Simulation summary

MgHgAs (P-1)
functional: r²SCAN
cell volume per atom: 26 Å³ per atom

Ru2NiGeSi2 (P4/mmm)
functional: r²SCAN
cell volume per atom: 12 Å³ per atom

WCrB2 (I4_1md)
functional: r²SCAN
cell volume per atom: 9 Å³ per atom

In6P2As3Sb (Pmm2)
functional: SCAN+rVV10
cell volume per atom: 28 Å³ per atom

Ta2CrWN2 (P4mm)
functional: r²SCAN
cell volume per atom: 12 Å³ per atom

Zn2SeTe (Cm)
functional: Stillinger-Weber (force field)
cell volume per atom: 26 Å³ per atom

SrPdSi2Ge (C2)
functional: PBEsol
cell volume per atom: 19 Å³ per atom

La2Ru2Al (Immm)
functional: r²SCAN
cell volume per atom: 22 Å³ per atom

Sn2Si3Ge (P2_1)
functional: MACE-MPA-0 (machine-learned potential)
cell volume per atom: 23 Å³ per atom

Zr6MnInBi (P-6)
functional: PBEsol
cell volume per atom: 21 Å³ per atom

GaGeSb (R-3m)
functional: SevenNet-l3i5 (machine-learned potential)
cell volume per atom: 28 Å³ per atom

RbCa2Cl5 (Immm)
functional: PET-OMAD-S+D3(BJ) (machine-learned potential)
cell volume per atom: 25 Å³ per atom

Sr5CaSSe3Te2 (Cm)
functional: SG4
cell volume per atom: 31 Å³ per atom

Ca2Cu (Pnma)
functional: r²SCAN
cell volume per atom: 31 Å³ per atom

Al2SbAs (Cmmm)
functional: r²SCAN
cell volume per atom: 27 Å³ per atom

Mg2Rh3In (P4/mmm)
functional: r2SCAN+SOC
cell volume per atom: 15 Å³ per atom

Hf2WGa3 (R-3m)
functional: r²SCAN
cell volume per atom: 17 Å³ per atom

SrIrRh2In4 (C2/m)
functional: r²SCAN
cell volume per atom: 22 Å³ per atom

Au8Al (I4/mmm)
functional: PBEsol
cell volume per atom: 17 Å³ per atom

MgCdPt3Si (R3m)
functional: SevenNet-0 (machine-learned potential)
cell volume per atom: 17 Å³ per atom

La2OSe2 (Cmc21)
functional: r²SCAN
cell volume per atom: 26 Å³ per atom

SbRh3 (Pm-3m)
functional: r²SCAN
cell volume per atom: 15 Å³ per atom

KNaTa2O6 (P4/mmm)
functional: r²SCAN
cell volume per atom: 13 Å³ per atom

PdNi2Sn4 (P-1)
functional: PBEsol
cell volume per atom: 18 Å³ per atom

InSb2O4Cl (P4/mmm)
functional: r²SCAN
cell volume per atom: 15 Å³ per atom

Ta3TiCu3 (P-6m2)
functional: r²SCAN
cell volume per atom: 15 Å³ per atom

Cu2InGaSe2Te2 (C2)
functional: HSE06
cell volume per atom: 26 Å³ per atom

Nb3V3C4 (Amm2)
functional: PBEsol
cell volume per atom: 11 Å³ per atom

SnMoS4 (Cm)
functional: vdW-DF
cell volume per atom: 23 Å³ per atom

CrAg3S4 (Fmm2)
functional: PBEsol
cell volume per atom: 21 Å³ per atom

Pt2Cu (P6_3/mmc)
functional: PET-OMat-S (machine-learned potential)
cell volume per atom: 15 Å³ per atom

ScBr2I (C2/m)
functional: r2SCAN+D3(BJ)
cell volume per atom: 33 Å³ per atom